| formula | case | theory | remark | result |
|---|---|---|---|---|
| the reaction Rh(acac)(CO)* → Rh(CO)* + acac* on Rh(100) | acac: acetylacetonate | r2SCAN+rVV10//rev-vdW-DF2 | this method puts whole depositions too far uphill | ΔEr (each adsorbed species calculated separately) 0.38 eV |
| reaction Ti(N(CH3)2)2Cl2* + SiCl3* → Ti(N(CH3)2)2Cl* + SiCl4* on Si/Ti-terminated C54-TiSi2(131) (axes a < b < c) | - | optB88-vdW//rev-vdW-DF2 | this method puts whole depositions too far uphill | ΔEr (each adsorbed species calculated separately) 1.52 eV |
| hydroxylated tetragonal SrTiO3(001) with SrO termination, carrying 3.3 OH in Sr–Sr bridge sites and 3.3 lattice OH per square nanometre | etch step *Ti + *OH + HF(g) + HF(g) → *Ti-F + HF(g) + H2O(g) (HF turning OH into H2O, with a second HF as the proton's relay, with its F going to Ti), 1.21 nm² cell | ωB97M-V//r2SCAN+rVV10 | not checked against measurements; the surface is metastable, as it has a lower form | reaction energy at infinite separation of both reactants and products -0.31 eV |
| slab of Si(110) whose top-layer atoms are each capped with one H | etch step (*Si)Si(OH)3 + H2O(g) + H2O(g) → *SiH + H2O(g) + Si(OH)4(g) (H2O breaking the last Si-Si back bond, with a second H2O as the proton's relay; once the site has reacted with 2 H2O), 1.25 nm² cell | HSE06-D3(BJ)//r2SCAN+rVV10 with a ωB97M-V cluster correction | not checked against measurements; may include the relief of strain in an etched pit | energy of reaction for infinitely separated reactants and products -2.47 eV; energy of reaction from infinitely separated reactants to surface-bound products prior to desorption -3.19 eV; energy cost of releasing both volatile products from the surface into the gas phase 0.72 eV |